First-principles data

## BaYScO4 (space group Pnma, no. 62)
r²SCAN shifted to the HSE06 gap results
refractive index at long wavelengths: 1.97
electronic permittivity: 3.88
refractive index at 589 nm: 2.01
birefringence at long wavelengths: 0.009
birefringence at 589 nm: 0.010
Abbe number: 40